Computed values

Crystal, Space group, Case, Functional, Result
LiAlC2N4, No. 122, -, "r2SCAN, of the electrons alone", Δn 0.462; refractive index (RI) 1.688
Ta2SrCl12, No. 98, no spin, r2SCAN+rVV10, E_form -1.90 eV atom⁻¹
SnSb, P-3m1, "wavelength: 633, thickness: 10", "r2SCAN, from the optical spectrum", Drude plasma energy ħω_p 3.53 eV
Cu8Li15As6, No. 166, -, BEEF-vdW, atomic volume 13.7 A^3/atom